DFT results

According to PBEsol, the (010) facet of La3Rh4Ga2 (C2/m) (4.2-Å-thick slab) has a WF of 3.3 eV.
At the PET-MAD-S 1.6 (machine-learned potential) level, Ti2CAs (P63/mmc) shows a Voigt–Reuss–Hill shear modulus of 125.8 GPa, a VRH Young's modulus of 298.0 GPa, a stiffness matrix element C11 of 285.2 GPa, a stiffness matrix element C12 of 75.63 GPa, a stiffness matrix element C13 of 94.05 GPa and a stiffness matrix element C33 of 325.4 GPa.
According to BEEF-vdW, Mn_Co (site 1 of 3) in Co7B3 (P6_3mc) (1 of 28 replaced) (remark: doubtful: it includes the strain energy of another functional's geometry) has a ΔE_sub of -0.2 eV.
According to HSE06, the (100) surface of UO3 (P212121) (13.0 Å film) has an ionization energy of 7.9 eV.
According to HSE06+D3, a sheet of Sn2PtS6 (R-3) (2 layers) has a calculated minimum direct band gap of 2.840 eV.
At the vdW-DF2 level, Zn_Ge in germanium (1 of 54 replaced) shows an average DOS within approximately ±0.4 eV of the Fermi level of 0.109 states/eV per atom.
According to r2SCAN, the (110) surface of FePd4 (I4/m) (12.9 Å film) (remark: doubtful: it includes the strain energy of another functional's geometry) has a γ_surf of 1.8 J/m^2.
At the HSE06 level, Zn6Te5S (P31m) shows a density of 5.387 g/cc, a mean nearest-neighbour distance of 2.531 Å, a lattice parameter a of 7.360 Å, a unit-cell parameter c of 6.981 Å, a mean Te–neighbor distance (4 nearest neighbors) of 2.656 Å and a mean S–neighbor distance (4 nearest neighbors) of 2.387 Å.